{"compound": "the reaction Si(CH3)2(OCH(CH2N(CH3)2)(CH3))* → Si(CH3)(OCH(CH2N(CH3)2)(CH3))* + CH3* on Ni(111)", "method": "rev-vdW-DF2", "d(Si–C) at the transition state for the bond being cleaved [angstrom]": 2.33, "imaginary frequency of the transition state (magnitude, rigid slab) [cm^-1]": 150, "net Bader charge on the adsorbate in the activated complex [e]": 0.28, "ZPVE correction to the forward barrier height [eV]": -0.05}